Calculated properties

1. ordered CaSe$_{0.25}$Te$_{0.75}$ (No. 65), under uniaxial strain of +3% in the [010] direction, other dimensions fixed: SevenNet-l3i5 (machine-learned potential) strain-induced change in total energy 5.797 meV atom⁻¹, uniaxial stress (+ tensile, − compressive) 1.864 GPa
2. Ag2HgGeTe4 (I-4), +1.5% biaxial strain in the (001) plane, other dimensions held: LDA strain-induced change in total energy 4.383 meV atom⁻¹, average of the two in-plane principal stresses (tension taken as positive) 1.545 GPa
3. Hg$_{2}$MgZn$_{3}$S$_{6}$ (No. 8), strained +6.75% in shear between [001] and [010]: r2SCAN strain-induced change in total energy 6.944 meV atom⁻¹, shear stress σ$_{s}$ 1.496 GPa
4. Sc$_{2}$GaAlN$_{4}$ (No. 10), uniaxial strain ∥ [100]: -1%: r2SCAN strain-induced change in total energy 1.223 meV atom⁻¹, uniaxial stress (+ tensile, − compressive) -3.700 GPa
5. CdHgZn$_{2}$S$_{4}$ (No. 160), under uniaxial strain of -4.5% in the [11$\bar{2}$0] direction, other dimensions fixed: MACE-MPA-0 (machine-learned potential) strain-induced change in total energy 13.68 meV atom⁻¹, uniaxial stress (+ tensile, − compressive) -4.293 GPa
6. Hf$_{4}$IrAu (No. 123), uniaxial strain ∥ [001]: +2%: PET-OMat-S (machine-learned potential) strain-induced change in total energy 2.341 meV atom⁻¹, uniaxial stress (+ tensile, − compressive) 1.856 GPa
7. InAl2N3 (Imm2), +1.2% biaxial strain in the (001) plane: PET-MAD-S 1.6 (machine-learned potential) strain-induced change in total energy 2.600 meV atom⁻¹, average of the two in-plane principal stresses (tension taken as positive) 2.871 GPa
8. Ca$_{2}$Au$_{2}$AsP (No. 156), strained +1.8% in shear between [0001] and [11$\bar{2}$0]: SG4 strain-induced change in total energy 0.642 meV atom⁻¹, shear stress σ$_{s}$ 0.544 GPa
9. CuPt-ordered In$_{0.5}$Ga$_{0.5}$P (No. 160), +1% biaxial strain parallel to (10$\bar{1}$0): r2SCAN strain-induced change in total energy 2.123 meV atom⁻¹, average of the two in-plane principal stresses (tension taken as positive) 1.536 GPa
10. HfSnO4 (Cmmm), +1% biaxial strain in the (001) plane: SevenNet-0 (machine-learned potential) strain-induced change in total energy 2.299 meV atom⁻¹, average of the two in-plane principal stresses (tension taken as positive) 2.857 GPa
11. 2H-tungsten disulphide (No. 194), uniaxial strain ∥ [1$\bar{1}$00]: -1.5%: r2SCAN+D3(BJ) strain-induced change in total energy 3.239 meV atom⁻¹, uniaxial stress (+ tensile, − compressive) -3.800 GPa
12. ZrSi$_{2}$C$_{3}$ (No. 44), under uniaxial strain of +3% in the [010] direction, other dimensions fixed: r2SCAN strain-induced change in total energy 11.51 meV atom⁻¹, uniaxial stress (+ tensile, − compressive) 9.853 GPa